PBE+U gives FeInZn3O6 in Cm a largest atomic spin magnetic moment of 4.220 Bohr magnetons.
SevenNet-l3i5 (machine-learned potential) gives NbTa2P3 in P-62m a compression modulus of 199 GPa.
DFT (PBEsol) gives AlInMgO4 in R3m an electron effective mass of 0.30 m_e.
DFT (PBEsol) predicts that Pd2IrTiSi4 in Pm ((001) in-plane biaxial strain of -2%) has a lattice constant a of 5.084 Å, a cell length b of 3.795 Å, a length of lattice vector c of 6.301 Å, a calculated density of 8.458 g/cm3, a nearest-neighbor distance averaged over all atoms of 2.440 Å and a shortest Ti nearest-neighbour distance of 2.465 Å.
DFT (PBE) gives W2TeO9 in Imma (Imma ordering, 67% unlike pairs) an energy relative to the ordered Cmmm structure of -11.08 meV atom⁻¹.
DFT (PBEsol) predicts that hafnium nitride (HfN) in P6_3/mmc has a DOS near E_F (about ±0.2 eV) of 0.255 states/eV per atom.
DFT (PBEsol) predicts that Mo3WNb in Fmm2 has an average volume per atom of 15.8 Å3/atom.
DFT (PBEsol) gives ordered Mg0.5Hg0.5Te in R3m an average volume per atom of 34.0 Å3/atom.